Calculated properties

At the PBEsol on r2SCAN geometries level, dissolved V in Ni2Si in Pnma (rich limits set by the pure elements or spontaneous vacancies, ignoring other compounds) (remark: not checked against measurements) shows an equilibrium E_a for interstitial diffusion from the ground-state site, Ni-rich of 4.91 eV and an equilibrium E_a for interstitial diffusion from the ground-state site, Si-rich of 4.90 eV. According to r2SCAN meta-GGA, an O atom (neighbours Ga at 1.83 Å (which has 4 O), Zn at 1.89 Å (3 O), In at 2.11 Å (5 O); 3.67 Å from the defect) at an O vacancy (charge +2; the missing O was bonded to 1 In and 2 Zn; nearest metals Zn at 2.0 Å, Zn at 2.4 Å, In at 2.7 Å, Ga at 3.1 Å and Ga at 3.5 Å) in amorphous In-Ga-Zn-O (In:Ga:Zn = 1:1:2) (remark: such values missed their lab check; a learned potential made the glass) has an oxygen-17 quadrupolar coupling C_Q of 5.37 MHz and an electric field gradient asymmetry parameter of 0.36. At the PBE0-D3(BJ)//ωB97X-D3(BJ) level, the vapor-phase ligand metathesis of GaH(C₂H₅)₂ with AlH₃ giving GaH₂(C₂H₅) and AlH₂(C₂H₅) (remark: not checked against measurements) shows an enthalpy of reaction at 298 K of -9.5 kJ/mol. According to HSE06-D3(BJ)//r2SCAN+rVV10 with a ωB97M-V cluster correction, the etch step (*Si)2SiF2 + Br2(g) → (*Si)SiBrF2 + *SiBr (Br2 breaking the Si-Si back bond; once the site has reacted with 1 F2) on slab of Si(111) whose top-layer atoms are each capped with one F (supercell cross-section 1.15 nm²) (remark: r2SCAN+rVV10 missed its lab check on barriers; a lower path may exist; an adsorbed atom starts beneath the surface; other bonds change too) has a reverse activation barrier of 2.27 eV.